{"formula": "Cu2S2Se2SiZn", "sg": "P1, triclinic", "case": "temperature: 300", "xc": "DFT-r2SCAN", "r2SCAN Boltzmann-transport lattice thermal conductivity κ_l along the best-conducting direction at 300 K [W/m·K]": 5.19, "mean κ_lat at 300 K with no phonon–isotope scattering (r2SCAN phonon BTE) [W/m·K]": 5.06, "proportion of heat-carrying phonon scattering due to four-phonon interactions in an r2SCAN BTE calculation at 300 K [%]": 9.9, "thermal-conductivity-weighted median phonon mean free path at 300 K from r2SCAN BTE calculations [nm]": 135.7, "lattice thermal conductivity along the a axis at 300 K from the Boltzmann transport equation with r2SCAN [W/m·K]": 4.93, "r2SCAN lattice thermal conductivity κ_L in the b direction at 300 K from the phonon Boltzmann equation [W/m·K]": 5.01}
{"formula": "tantalum oxide (Ta6O)", "sg": "C2/m, monoclinic", "xc": "DFT-r2SCAN", "V/N [Å³ per atom]": 16.3}
{"formula": "dysprosium zirconium sulfide (Dy2ZrS5)", "sg": "Pnma, orthorhombic", "xc": "DFT-r2SCAN", "bulk modulus [GPa]": 92}
{"formula": "sodium silver antimonide (Na3Ag4Sb4)", "sg": "Immm, orthorhombic", "case": "(100) slab", "xc": "r²SCAN+rVV10", "work function [eV]": 4.13}